r2SCAN predicts that tetragonal SrMg4In4 in P42/nmc has a 4d-projected local density of states at the Fermi level per eV per strontium atom of 0.33, a 5s-projected local density of states at the Fermi level per eV per indium atom of 0.077 and a 5p-projected local density of states at the Fermi level per eV per indium atom of 0.48.
r2SCAN predicts that Ni15Al4Sn in P4/mmm has a formation enthalpy of -0.36 eV/atom.
r2SCAN predicts that rhombohedral TlClO3 in R3m has a B/G of 2.22, a P-wave velocity VP of 2.59 km/s, a transverse wave speed cT of 1.38 km/s, an average speed of sound of 1.54 km/s, a Debye temperature θD of 178 K and a κph,min of 0.45 W m-1 K-1.
r2SCAN predicts that trigonal Ba3PdTe2O9 in P-3m1 has an intraband plasma frequency of 0.70 eV, a root-mean-square Fermi velocity of 2.88 ×10⁵ m/s, a resistivity–mean free path product (ρλ) of 311 ×10⁻¹⁶ Ω m², a lowest Drude plasma frequency of 0.66 eV, a maximum plasma energy ħω_p of 0.77 eV and a ρλ product along the best axis of 262 ×10⁻¹⁶ Ω m².
r2SCAN+rVV10 gives K3Na3ScBr8 in R-3m an n-type DOS effective mass of 7.0 m_0, a CB effective density of states at 300 K of 4.6e+20 cm^-3, a ΔE to next CB (same spin) of 0.00 eV, an energy of the opposite-spin conduction band minimum above the CBM of 0.08 eV, a mh* of 17 m_0 and an effective hole mass for density of states calculations of 10 m_0.
r2SCAN predicts that rhombohedral Ho6BiO12 in R-3 (remark: 4f levels left out) has a total magnetic moment without the 4f contribution of 1 μB per formula unit, a magnetisation excluding the 4f contribution of 0.045 T and a Fermi-level spin polarization in percent (4f moments excluded) of -100.
r2SCAN gives Ca2MnAlSe5 in Cmc21 a density of states at the Fermi level of 0.19 per eV per atom.
r2SCAN+rVV10 gives chalcopyrite LiInSe2 in I-42d an in-plane electron effective mass m*ab of 0.25 m_0 and an effective electron mass in the c direction of 0.27 m_0.
r2SCAN+rVV10 shifted to the HSE06 gap gives triclinic C25H34O3 in P1 a long-wavelength refractive index of 1.66, an optical dielectric constant of 2.74, a refractive index at 589 nm of 1.68, a long-wavelength birefringence of 0.090, a birefringence (λ = 589 nm) of 0.100 and an Abbe number of 40.
r2SCAN+SOC predicts that triclinic C15H8BrNS2 in P-1 has a magnitude of the valence-band spin splitting of 0.00 meV, a linear spin-splitting coefficient for holes of 0.00 eV Å, a spin-orbit-induced spin splitting in the conduction band of 0.00 meV and a CB spin-splitting coefficient α of 0.00 eV Å.
r2SCAN+rVV10 gives monoclinic BiScS2 in C2/c a density of states at the Fermi level of 0.13 per eV per atom.
HSE06 predicts that orthorhombic C10H12Br6N4O in Fdd2 has a calculated smallest direct gap of 4.52 eV and a calculated band gap including spin-orbit coupling of 4.46 eV.